Simulation summary

Calculations on Ac₃I₂O₁₀ (#139) with r2SCAN yield a volume per atom of 15 Å^3/atom.
Calculations on C₈H₆N₂ (#19) with r2SCAN yield a r2SCAN E_g w/o SOC of 2.77 eV.
With r2SCAN, we obtain for Y₂Cu₂O₂TeSe (#99) a shortest Y–O distance of 2.25 Å, a shortest Cu–Se distance of 2.49 Å and a shortest Cu–Te distance of 2.66 Å.
Calculations on ZrAgInSn (#47) with r2SCAN yield a CIELAB lightness L* of 79, a CIELAB a* of 0.00, a CIELAB b* of 1 and a CIELAB chroma C* of 1.
Calculations on LaCuSnSe₃ (#63) with r2SCAN+rVV10 yield a modulus of the copper nuclear quadrupole coupling e²Qq/h of 3.66 MHz, a Cu NQR frequency ν_NQR (highest line) of 1.96 MHz, a zz component of the Sn electric-field-gradient tensor in its principal axis system of -3.64 ×10²¹ V/m² and a Sn-site field-gradient asymmetry parameter of 0.27.
With r2SCAN, we obtain for NbMnB4 (P6/mmm) an absorption cross section per unit volume of a small sphere in water from 400 to 700 nm of 16 μm²/μm³ and an absorption cross section per unit volume of a small sphere in water from 700 to 1350 nm of 5.9 μm²/μm³.
With r2SCAN, we obtain for MnPt6Zn (P4/mmm) an average Bader charge of Mn of 1.13 e, an average Bader charge of Pt of -0.32 e and an average Bader charge of Zn of 0.80 e.
Calculations on TmNi2B2C (I4/mmm) with r2SCAN yield a formation enthalpy of -0.6 eV/atom.
Calculations on La4ZrAs5 (I4) with r2SCAN+rVV10 yield an ω_p of 2.72 eV, a Fermi-surface rms average of v_F of 5.68 ×10⁵ m/s, a figure of merit ρ_0λ of 38.3 ×10⁻¹⁶ Ω m², a lowest free-carrier plasma energy of 2.62 eV, a largest principal plasma frequency of 2.89 eV and an electrical resistivity times electron mean free path (ρ·λ) for transport along the best axis of 33.9 ×10⁻¹⁶ Ω m².
With r2SCAN, we obtain for Zr₆WRh₅ (#71) a N(E_F) of 0.72 per eV per atom.
With r2SCAN, we obtain for Ca₂Au₃Ga₂ (#12) a calculated energy band gap of 0.0 eV.
Calculations on EuBi₂ (#63) with r2SCAN+rVV10 yield a shear modulus μ of 24.3 GPa, a Young's modulus (Y) of 61.6 GPa, a transverse contraction ratio of 0.27, a ρ_calc of 10.1 g/cm^3, a bulk modulus −V(∂P/∂V) of 43.0 GPa and an A^U of 0.46.